Calculated properties

1. monoclinic Al₄B₂N₄AsP in Cm, #8: GGA-PBEsol effective mass of electrons 0.31 m₀
2. tetragonal HfPtPdAu in I4̄m2, #119: r²SCAN+rVV10 mean density of states in a window of roughly ±0.2 eV centred on E_F 0.272 states/eV per atom, Fermi velocity averaged over the Fermi surface 6.967 10⁵ m/s
3. orthorhombic ordered Zr₀.₂₅Hf₀.₇₅C in Cmmm, #65: MACE-MPA-0 (machine-learned potential) V/N 12.7 Å^3/atom
4. CsClF6 in R-3, -0.8% biaxial strain in the (0001) plane: r²SCAN unit cell dimension a 7.716 Å, lattice constant c 7.904 Å, ρ 3.451 g/cm^3, average nearest-neighbor distance 1.959 Å, shortest Cl nearest-neighbour distance 1.796 Å, longest Cl–neighbour distance in the first coordination sphere 1.796 Å
5. orthorhombic Pt₃GeSi₂ in C222, #21: HSE (remark: doubtful) mean density of states in a window of roughly ±0.2 eV centred on E_F 0.289 states/eV per atom, isotropic shear modulus μ (Hill approximation) 19.55 GPa, Hill-averaged Young's modulus 56.46 GPa, Poisson's ratio (Hill) 0.444, polycrystalline longitudinal sound velocity 3.960 km/s, transverse sound velocity v_t of the polycrystalline aggregate 1.257 km/s
6. tetragonal Li₂InBS₄ in I4̄, #82: r²SCAN lowest zone-centre optic mode frequency (negative when imaginary) 114.2 cm^-1
7. cubic Ca₆SnO₈ in Fm3̄m, #225: HSE V/N 14.5 Å^3/atom
8. monoclinic TlCu₃O₂ in P2, #3: N12 theoretical direct band gap 0.389 eV
9. rhombohedral cesium lead bromide in R3̄c, #167, ε_biax = -1.5% in the (0001) plane: r²SCAN strain energy E_s 1.686 meV/atom, ⟨σ_∥⟩ (tension positive) -0.433 GPa
10. CrB4 in Immm, +1.6% biaxial strain in the (001) plane, other dimensions held: PBEsol+DMFT maximum long-time d-shell magnetic moment in the paramagnetic phase 0.050 μB, largest equal-time local magnetic moment of any d shell 1.792 μB, quasi-particle mass in units of the bare band mass 1.111
11. orthorhombic InGaAlSb₃ in Cmc2₁, #36: r²SCAN V/N 31.1 Å^3/atom
12. rhombohedral ordered InP₀.₂As₀.₈ in R3m, #160: PET-OMAD-S+D3(BJ) (machine-learned potential) formation energy from the elements -0.13 eV atom⁻¹
13. orthorhombic Si₅C in Imm2, #44, at 1.5 GPa: HSE V/N 16.1 Å^3/atom
14. triclinic Sr₂Al₂Si₂P₃N₃ in P1, #1: BLYP effective mass of electrons 0.52 m₀
15. trigonal ordered Hf₁.₅Zr₀.₅Al in P3̄m1, #164: r²SCAN basal-plane resistivity due to electron-phonon scattering at 300 K 54.42 micro-ohm cm, phonon-limited resistivity along the c axis at 300 K 36.40 micro-ohm cm, λ_e-ph 0.596, electron mean free path λ (300 K) 2.936 nm
16. tetragonal NiAl₄Ga in P4/mmm, #123: TM V/N 16.2 Å^3/atom
17. rhombohedral B₃AlAsSb₃ in R3m, #160: rSCAN mean density of states in a window of roughly ±0.2 eV centred on E_F 0.149 states/eV per atom
18. monoclinic Sr₄GeTeI₂ in P2/m, #10, ε_[100] = +1.5%, uniaxial: PET-OMAD-S (machine-learned potential) strain energy E_s 0.885 meV/atom, uniaxial stress σ (positive in tension) 0.507 GPa
19. GaAlB2N4 in Amm2: optB86b-vdW transverse sound velocity v_t of the polycrystalline aggregate 6.376 km/s, Θ_D (elastic) 1037 K
20. tetragonal Ca₄AlAs in P4/mmm, #123: GGA-PBEsol (remark: doubtful) electron-phonon resistivity at 300 K 88.9 micro-ohm cm
21. rhombohedral ordered Cd₀.₆Hg₀.₄Te in R3m, #160: Stillinger-Weber (force field) (remark: without LO-TO splitting) highest Γ-point phonon frequency 201 cm^-1
22. CaCuSi3 in I4mm, on the lattice of CaPtSi3: HSE theoretical energy gap 0.00 eV
23. rhombohedral thallium bismuth selenide in R3m, #160: HSE (remark: without LO-TO splitting) highest Γ-point phonon frequency 154 cm^-1
24. tetragonal ZnPb₂HgS₄ in P4̄2m, #111: HSE ρ 5.851 g/cm^3, average nearest-neighbor distance 2.528 Å, unit cell dimension a 6.020 Å, lattice constant c 6.333 Å, avg. NN distance at the Pb site (4 neighbors) 2.836 Å
25. SrCaAu2Zn in Imm2, +2% uniaxial strain along [001]: HSE lowest zone-centre optic mode frequency (negative when imaginary) 53.59 cm^-1
26. tetragonal ordered In₀.₈Al₀.₂N in I4̄m2, #119: TASK theoretical energy gap 0.89 eV
27. CsKRb2Li4Te4 in I4mm, +0.75% biaxial strain in the (001) plane: PET-OMat-S (machine-learned potential) strain energy E_s 0.354 meV/atom, ⟨σ_∥⟩ (tension positive) 0.231 GPa
28. orthorhombic La₂Ir₂Ni in Immm, #71: r²SCAN+rVV10 V/N 20.7 Å^3/atom
29. rhombohedral Ga₃Al₂P₂Sb₃ in R3m, #160: LDA (remark: doubtful: the gap is so narrow that the bands may be crossed or inverted) theoretical direct band gap 0.118 eV
30. tetragonal ordered MgS₀.₂Se₀.₈ in I4/mmm, #139, ε_biax = +1.5% in the (001) plane: BLYP strain energy E_s 3.349 meV/atom, ⟨σ_∥⟩ (tension positive) 1.578 GPa
31. orthorhombic MgCaO₂ in Pmmn, #59: GGA-PBEsol lowest zone-centre optic mode frequency (negative when imaginary) 115.0 cm^-1
32. Rh4NiIrAl6 in I4/mmm: PET-OMat-S (machine-learned potential) (remark: without LO-TO splitting) highest Γ-point phonon frequency 366 cm^-1